DFT results

At the r2SCAN+rVV10//rev-vdW-DF2 level, the surface step CH2CHC(O)CHCHC* + O* → CH2CHC(O)CHCC* + OH* on the (211) face of rhodium (remark: not checked against measurements; the slab's lower magnetic state isn't used) shows a reaction energy with each species adsorbed separately of -0.17 eV.